Calculated properties

C (Fd-3m), Pd on C's site, charge +1, spin 1/2, about C3v symmetry, nucleus: C with 4 C at 1.52 to 1.55 Å, 2.25 Å from the atom with the most spin, mean of 3 alike by HSE06 hybrid DFT => isotropic ¹³C hyperfine coupling a 37.6 MHz, axial ¹³C hyperfine coupling b (A∥ = a + 2b) 4.29 MHz, net spin on the atom (in its Voronoi cell) 0.035 electrons, net s spin on the atom (in its PAW sphere) 0.005 electrons, net p spin on the atom (in its PAW sphere) 0.020 electrons
amorphous In-Zn oxide (In:Zn = 1:3), O atom (bonded to 1 In and 3 Zn at 2.00 to 2.06 Å), defect-free, quenched sample 7 by r2SCAN meta-GGA (remark: such values missed their lab check; a learned potential made the glass) => quadrupole coupling C_Q of ¹⁷O 2.59 MHz, field-gradient asymmetry η 0.54
AsGa, complex of a vacancy on the arsenic sublattice and a zinc-on-gallium substitution, in its lowest form at each charge by HSE06 hybrid DFT => change in formation energy at a hydrostatic volume change of -1.5% (charge 0) -74 meV, change in formation energy at a hydrostatic volume change of +1.5% (charge 0) 56 meV, change in formation energy at -2% biaxial strain in the (001) plane in the most favourable orientation (charge 0) -270 meV, change in formation energy at +2% biaxial strain in the (001) plane in the most favourable orientation (charge 0) -2 meV, change in formation energy at -1% strain under uniaxial stress along [110] in the most favourable orientation (charge 0) -109 meV, change in formation energy at +1% strain under uniaxial stress along [110] in the most favourable orientation (charge 0) -5 meV
aqueous cleavage of the Si-O bond of Si(OH)3-OH by water (helped by acetic acid), 3 further explicit waters, etchant at 1 mol/L, associative path by ωB97M-V/SMD//B3LYP-D4 (remark: this method missed its lab check; the change with temperature is unreliable) => Gibbs energy barrier at 80 °C (largest rise from the reactants or any minimum reached first) 83.6 kJ/mol, log10 of the Eyring rate per bond in s⁻¹ (80 °C, 1 mol/L of etchant) 0.5
gaseous ZrF2(NMe2)2, name: bis(dimethylamido)difluorozirconium by G0W0@ωB97X-D3(BJ)//ωB97X-D3(BJ) (remark: not checked against measurements) => binding energy of occupied level 13 (counted from the highest, with levels of like energy grouped) 15.8 eV, binding energy of occupied level 14 (counted from the highest, with levels of like energy grouped) 16.1 eV, binding energy of occupied level 15 (counted from the highest, with levels of like energy grouped) 20.1 eV, binding energy of occupied level 16 (counted from the highest, with levels of like energy grouped) 23.2 eV, binding energy of occupied level 17 (counted from the highest, with levels of like energy grouped) 27.4 eV, binding energy of occupied level 18 (counted from the highest, with levels of like energy grouped) 33.8 eV
aqueous H2O2 with HCl oxidizing the Ge-Ge bond of the germanium model cluster Ge(OH)3-GeH3, 3 further explicit waters, etchant at 1 mol/L, its parts already together, multistep oxidation by LC-ωPBE-D3(BJ)/SMD//B3LYP-D4 (remark: this method missed its lab check) => Gibbs energy of the reactant complex relative to the separated reactants (25 °C) 16.7 kJ/mol, Gibbs energy of the first transition state relative to the separated reactants (Ge-Cl forms and Ge-Ge breaks, 25 °C) 61.7 kJ/mol, Gibbs energy of the intermediate relative to the separated reactants (with the bond broken and nothing in its place, 25 °C) 56.0 kJ/mol, Gibbs energy of the second transition state relative to the separated reactants (2 Ge-O bonds form, Ge-Cl breaks and O-O breaks, 25 °C) 156.7 kJ/mol, Gibbs energy of the product complex relative to the separated reactants (25 °C) -360.6 kJ/mol
inward diffusion of O at the Si-terminated Mo3Si(110) surface, the most weakly bound atom of an adsorbed layer of 4.4 O atoms/nm² (3 per cell), with the others left on the surface, from its most stable site up to 2.15 Å deep to that 2.15 to 4.3 Å deep by RPBE on rescaled rev-vdW-DF2 geometries (remark: not checked against measurements; a host atom moved far off its site; not the effective barrier, as the route passes a lower minimum that would trap the atom) => energy of the saddle point relative to the starting site (without zero-point energy) 1.98 eV
layered hexagonal (held flat) GaN with Li on 2.08% of the cation sites and Ti on 4.17% of the cation sites, stress-free, one quasi-random Ga45Ti2LiN48 cell by DFT (PBEsol) (remark: not checked against measurements) => energy relative to the wurtzite phase 397.4 meV per formula unit
SiH3N(CH3)2* → SiH2N(CH3)2* + H* on the Si-terminated tetragonal MoSi2(112) surface with 8.1 CO/nm² preadsorbed, 1.24 nm² cell by harmonic transition-state theory on rev-vdW-DF2 (remark: this method missed its lab check on clean surfaces' barriers; the surface itself rearranges; the layer rearranges into a lower form than its reference; the layer has a lower arrangement that the search missed; counts from the reactant's rearranged layer; the top may be too high, as its layer is in a higher form than the reactant's; may include a further rebuilding of the surface; only an estimate, as no saddle converged; may be too fast, as any rise to the separated fragments isn't counted) => log10 of the forward rate constant in s⁻¹ (200 °C) 1.1, log10 of the forward rate constant in s⁻¹ (300 °C) 3.0, log10 of the forward rate constant in s⁻¹ (400 °C) 4.4
gaseous Fe(C2Me2)(CO)4⁺, doublet, cation of: (2-butyne)tetracarbonyliron by ωB97X-D3(BJ) => lowest Hirshfeld spin population on one carbonyl ligand 0.01, highest Hirshfeld spin population on one carbonyl ligand 0.03
orthorhombic MoN (Pnma, #62), cadmium-on-nitrogen substitution by optB86b-vdW on r2SCAN geometries (remark: not checked against measurements; the perfect host can distort, which makes this less sure) => solution energy (against bulk Cd and N2) 8.54 eV
HF(a) + O(a) → OH(a) + F(a) on Pt(111) by harmonic transition-state theory on optB88-vdW//rev-vdW-DF2 (remark: the same calculation in rev-vdW-DF2 missed its lab check on barriers) => log10 of the forward rate constant in s⁻¹ (200 °C, per site at unit coverages) 5.5, log10 of the forward rate constant in s⁻¹ (300 °C, per site at unit coverages) 6.5, log10 of the forward rate constant in s⁻¹ (400 °C, per site at unit coverages) 7.2
earliest transition state on the aqueous HF2⁻ + NH4⁺ reaction path that cleaves the Si-N bond of the silicon nitride cluster Si(NHSiH3)F2-NHSiH3, 3 further explicit waters, etchant at 1 mol/L, its parts already together, associative path; at this point: Si-F forms by B3LYP-D4/C-PCM => Si-N distance (bond to the leaving group) 1.700 Å, magnitude of the imaginary frequency 46 cm-1, Si-F distance (forming bond) 2.775 Å, angle between the forming bond and the bond to the leaving group 73 degrees
shorted capacitor of wurtzite Al0.67Sc0.33N (0001) on Pt(111) and under Hf-ended HfN(111), 8 cation planes thick, ordered alloy with zigzag chains of the rarer cation, fcc Pt and rock-salt HfN strained to fit the film, abrupt single-domain model, polarized toward the top interface, at the interface that the polarization points away from by r2SCAN+rVV10 (remark: not checked against measurements) => areal density of contacts from the film's N to the electrode's Pt 10.9 per nm², shortest length of contacts from the film's N to the electrode's Pt 2.10 Å, mean length of contacts from the film's N to the electrode's Pt 2.14 Å, areal density of contacts from the film's Sc to the electrode's Pt 14.5 per nm², shortest length of contacts from the film's Sc to the electrode's Pt 2.64 Å, mean length of contacts from the film's Sc to the electrode's Pt 3.29 Å
Au(111) clean surface, reaction N2H4 → NH2* + NH2* (dissociative adsorption), 1.16 nm² cell by r2SCAN+rVV10 => zero-point correction to the activation barrier (from the adsorbed state) -0.16 eV, zero-point correction to the transition-state energy (relative to the separated reactants) -0.09 eV, zero-point correction to the adsorption energy before reaction 0.06 eV, zero-point correction to the reaction energy (from the separated reactants to the product) -0.12 eV
an O vacancy with added S near the interface of amorphous SiO2 on monolayer MoS2, 1.8 Å into the amorphous SiO2 from interface 1 by r2SCAN+rVV10 (remark: one site in one model; shallow levels aren't counted) => stable charge across the gap of monolayer MoS2 0.00 e
initially adsorbate-free p(2×2) buckled-dimer Si0.5Ge0.5(100), bearing 9.8 adsorbed Cl atoms per nm², removal of one surface atom as SiCl4(g), 1.23 nm² cell by rev-vdW-DF2//r2SCAN+rVV10 (remark: not checked against measurements; a rebuilt layer, which a real surface needn't reach; an upper bound; one random arrangement of the alloy) => removal energy (at the easiest site found, with any ligands taken from the surface) 1.19 eV
the Si adatom on Ni/Si-terminated δ-Ni2Si(101), ideal cut, lowest-energy termination by r2SCAN meta-GGA (remark: not checked against measurements) => Vineyard attempt frequency (along [010]) 7.2 THz, magnitude of the saddle's imaginary frequency (along [010]) 3.3 THz
hydroxylated monoclinic HfO2 (-111) facet with 2.3 terminal OH and 2.3 μ-OH groups per nm², O atom (bonded to H and Si, and to Hf of the surface; donating an H bond to O) of intact adsorbed SiMe3(OH), coverage 0.76 per nm² by r2SCAN on r2SCAN+rVV10 geometries => Bader charge of O (ground state) -1.51 e, Bader charge of O (with the core hole, counting its charge) -0.90 e, adsorbate's gain of Bader electrons with the core hole (which overstates the charge transfer) 0.18
TaI5 adsorbed on Al-terminated Al3Ta(110) precovered with 3.6 CH3CH(CH2)CH3 per nm², 1.4 nm² cell by r2SCAN+rVV10//rev-vdW-DF2 (remark: the same calculation in rev-vdW-DF2 missed its lab check on clean surfaces; the layer rearranges into a higher form than its reference, and a lower one may exist; an adsorbed state may be short-lived; it binds differently on the clean surface) => change in adsorption energy from the clean surface (positive if weaker) 2.22 eV
the reaction Al(Cp)* → Al* + (Cp)* on Al-terminated NiAl(100) by harmonic transition-state theory on r2SCAN+rVV10//rev-vdW-DF2 (remark: the same calculation in rev-vdW-DF2 missed its lab check on barriers; an adsorbate's ring lies on the surface, and has nearly left its metal; the barrier may be far too high, as the path may not begin at the reactant's lowest pose) => log10 of the forward rate constant in s⁻¹ (200 °C) 6.8, log10 of the forward rate constant in s⁻¹ (300 °C) 7.9, log10 of the forward rate constant in s⁻¹ (400 °C) 8.8
alpha-quartz GeO2 (P3_121, #152), complex of a hydrogen interstitial and a hydrogen interstitial, charge +1, spin 1/2, about C1 symmetry by PBEsol on HSE06 geometries (remark: this charge is never the stable one) => net spin on all the Ge atoms 0.46 electrons, net spin on all the H atoms 0.02 electrons, net spin on all the O atoms 0.52 electrons
adsorbed B2H6 on bare Pd(111), coverage 0.95 per nm², intact by r2SCAN+rVV10 (remark: at best metastable, as a reacted form is lower in r2SCAN+rVV10) => deformation energy of the surface 0.07 eV, deformation energy of the adsorbate 0.42 eV, interaction energy of the deformed adsorbate and surface -1.40 eV, nonlocal dispersion term of the adsorption energy -0.34 eV
Ge(100)-(2×1), with one H on each dimer atom, recoil ejection of H from the surface, kick 50° from the outward normal at a random open azimuth to the H atom, which has 1 H-Ge bond to the surface and is outermost, 1.28 nm² cell at 0 K, one trajectory after a recoil of 3.892 eV by r2SCAN molecular dynamics => force pulling the H back (at 3.66 fs) 2.00 eV/Å, force pulling the H back (at 10.35 fs) 0.30 eV/Å, force pulling the H back (at 21.11 fs) 0.04 eV/Å, force pulling the H back (at 33.11 fs) 0.02 eV/Å, force pulling the H back (at 45.91 fs) 0.02 eV/Å